Calculated properties

Formula  Space group  System  Functional  Remark  Result  experiment
In₂Ag₃Au  P3m1, No. 156  -  r2SCAN meta-GGA  -  density of states within about 0.4 eV of the Fermi level 0.304 states/eV per atom  -
ditungsten nitride (W₂N)  P6₃/mmc, No. 194  neutral xenon interstitial, 24-atom supercell  r2SCAN meta-GGA  -  density of states within about 0.4 eV of the Fermi level 0.364 states/eV per atom  -
Sn₃In₅  P4/mmm, No. 123  lead replacing tin (site 1 of 2), with 16.7% lead  AM05  -  density of states within about 0.4 eV of the Fermi level 0.490 states/eV per atom  -
In₂ZnLaMg  I-4m2, No. 119  neutral vacancy on the magnesium sublattice, 25-atom supercell  SOGGA  -  density of states within about 0.4 eV of the Fermi level 0.467 states/eV per atom  -
CoMnP₆  C2/m, No. 12  neutral cobalt-on-manganese antisite defect, 32-atom supercell  GGA-PBEsol  -  density of states within about 0.4 eV of the Fermi level 0.348 states/eV per atom; spin polarisation near the Fermi level -68.33 %; net spin moment of the cell 5.225 μB; largest spin moment on one atom 1.716 μB  -
DyPd2Sn  Fm-3m  -  r2SCAN meta-GGA  -  density of states within about 0.4 eV of the Fermi level 1.417 states/eV per atom; spin polarisation near the Fermi level -67.14 %; largest spin moment on one atom 4.835 μB  ordered moment = 6.7 μB (L2_1 (Heusler), for Dy)
Sr4Ca3Au2  C2/m  neutral Sr vacancy (15-fold site), 27-atom cell  r2SCAN+SOC  -  density of states within about 0.4 eV of the Fermi level 0.879 states/eV per atom  -
Zr2IrCo3  R-3m  -  GGA-PBEsol  -  density of states within about 0.4 eV of the Fermi level 1.209 states/eV per atom  -
MgBi2  C2/m  neutral Bi vacancy (12-fold site), 36-atom cell  HSE06 hybrid DFT  doubtful: the cells may differ in a second way, such as a distortion that only some of them made, so their differences needn't come from the stated change  density of states within about 0.4 eV of the Fermi level 0.331 states/eV per atom  -
GaAlNi₈V₂  P-1, No. 2  -  HSE06 hybrid DFT  -  density of states within about 0.4 eV of the Fermi level 0.497 states/eV per atom; energy of mixing from VNi4Al and VNi4Ga in the C2/m structure -1.921 meV/atom  -
CaPt3B  P-6m2  N substituting for B, 1 in 6  GGA-PBEsol  -  density of states within about 0.4 eV of the Fermi level 0.300 states/eV per atom  -
Sn₄NbTi  I4/mcm, No. 140  neutral niobium-on-tin antisite defect, 24-atom supercell  GGA-PBEsol  -  density of states within about 0.4 eV of the Fermi level 0.678 states/eV per atom  -
Sn₂Cu₄Sc₃  P31m, No. 157  zinc replacing copper (9-fold site), sublattice concentration 1/12  HSE06 hybrid DFT  -  density of states within about 0.4 eV of the Fermi level 0.411 states/eV per atom  -
Y₅Ge₃  P6₃/mcm, No. 193  chromium replacing germanium, sublattice concentration 1/12  vdW-DF  -  density of states within about 0.4 eV of the Fermi level 0.727 states/eV per atom; spin polarisation near the Fermi level -7.64 %; largest spin moment on one atom 3.679 μB  -
Pb₂Mo₆Nb₆SiGe  R3, No. 146  -  WC  -  density of states within about 0.4 eV of the Fermi level 0.495 states/eV per atom  -
Sn₆CuAu₂Ni₃  P-3m1, No. 164  neutral copper-on-tin antisite defect (site 2 of 3), 36-atom supercell  GGA-PBEsol  -  density of states within about 0.4 eV of the Fermi level 0.455 states/eV per atom  -
Sn₂Zn₂Eu  P4/nmm, No. 129  neutral vacancy on the tin sublattice (5-fold site), 30-atom supercell  GGA-PBEsol  -  density of states within about 0.4 eV of the Fermi level 1.281 states/eV per atom; spin polarisation near the Fermi level 76.55 %; net spin moment of the cell 41.5 μB; largest spin moment on one atom 6.871 μB  -
NbTaHf₂C₄  I4/mmm, No. 139  chlorine replacing carbon (next to 4 Hf, 1 Nb and 1 Ta), sublattice concentration 1/16  GGA-PBEsol  -  density of states within about 0.4 eV of the Fermi level 0.277 states/eV per atom  -
Hf₄SSe₃Te₄  Pm, No. 6  lutetium replacing hafnium (site 3 of 4), sublattice concentration 1/8  rVV10  -  density of states within about 0.4 eV of the Fermi level 0.228 states/eV per atom  -
Ag₂Pd₉Nb  P4/mmm, No. 123  cadmium replacing silver, sublattice concentration 1/4  GGA-PBEsol  -  density of states within about 0.4 eV of the Fermi level 0.833 states/eV per atom  -
L21 AlCu₂Ti  -  ruthenium replacing titanium, sublattice concentration 1/8  GGA-PBEsol  -  density of states within about 0.4 eV of the Fermi level 0.531 states/eV per atom  -
Ti₈O₁₅  P-1, No. 2  nitrogen replacing oxygen (site 14 of 15), sublattice concentration 1/30  AM05+SOC  -  density of states within about 0.4 eV of the Fermi level 0.476 states/eV per atom; net spin moment of the cell 1.452 μB; largest spin moment on one atom 0.242 μB; largest orbital moment on one atom, in size 0.004 μB  -
Al₄Ca  I4/mmm, No. 139  scandium replacing calcium, sublattice concentration 1/9  r2SCAN meta-GGA  -  density of states within about 0.4 eV of the Fermi level 0.361 states/eV per atom  -
Al₂Ti  I4/mmm, No. 139  -  r2SCAN meta-GGA  -  density of states within about 0.4 eV of the Fermi level 0.589 states/eV per atom  -
CrW₃B₄  P1, No. 1  gallium replacing boron (site 4 of 4), sublattice concentration 1/16  GGA-PBEsol  -  density of states within about 0.4 eV of the Fermi level 0.425 states/eV per atom  -
ordered Sn₀.₃Ge₀.₄Si₀.₃  Imm2, No. 44  boron replacing tin (site 2 of 3), sublattice concentration 1/9  GGA-PBEsol  -  density of states within about 0.4 eV of the Fermi level 0.144 states/eV per atom  -
Cu3In  P63/mmc  -  GGA-PBEsol  -  density of states within about 0.4 eV of the Fermi level 0.306 states/eV per atom  -
ordered Zr₂Al₀.₅In₀.₅  Amm2, No. 38  -  GGA-PBEsol  -  density of states within about 0.4 eV of the Fermi level 0.956 states/eV per atom; shear modulus (Hill average) 53.20 GPa; Young's modulus (Hill average) 137.3 GPa; energy of mixing from Zr2In and Zr2Al in the P63/mmc structure 8.978 meV/atom; Poisson's ratio (Hill average) 0.291; longitudinal speed of sound in a polycrystal 5.174 km/s  -
Zn₄Au₃MgBa₂  P-4m2, No. 115  neutral vacancy on the gold sublattice (4-fold site), 30-atom supercell  EV93  -  density of states within about 0.4 eV of the Fermi level 0.550 states/eV per atom  -
Cu₂PtSc₄Mg  R-3m, No. 166  -  optB88-vdW  -  density of states within about 0.4 eV of the Fermi level 0.822 states/eV per atom  -
Bi₂PtSe  R-3m, No. 166  neutral vacancy on the bismuth sublattice, 28-atom supercell  v2-sregTM  -  density of states within about 0.4 eV of the Fermi level 0.470 states/eV per atom  -
Ga₄AuPt₃Ba₂  P-4m2, No. 115  -  GGA-PBEsol  -  density of states within about 0.4 eV of the Fermi level 0.552 states/eV per atom  -